Calculated properties

Within r²SCAN with HSE06 band edges, a Bi_Ti center in Bi12TiO20 [I23, cubic] (Δμ at the growth limit of lowest defect ΔHf) (remark: further charges may be stable) is found to have a defect formation energy at the valence band maximum (q = +1) of -0.27 eV and a defect formation energy at the valence band maximum (q = -1) of 2.51 eV. Within r²SCAN with HSE06 band edges, Zn on Cd's site in CdZn2S3 [Cc] (in the growth that favours it most) is found to have a defect formation energy at the valence band maximum (q = +2) of 0.79 eV and a defect formation energy at the valence band maximum (q = 0) of 0.03 eV. F on O's site in Bi4O7 [P-1] (site 2i at 0.29 0.05 0.44, in equilibrium with the phases into which the crystal would decompose) was studied in r²SCAN with HSE06 band edges, where its defect formation energy at the valence band maximum (q = +1) equals -0.84 eV. A C_Sb center in Hf2Pd2AlSb [I-42d, tetragonal] (Δμ at the growth limit of lowest defect ΔHf) was studied in r²SCAN with HSE06 band edges, where its defect formation energy at the valence band maximum (q = 0) equals 6.57 eV and its defect formation energy at the valence band maximum (q = -1) equals 6.61 eV.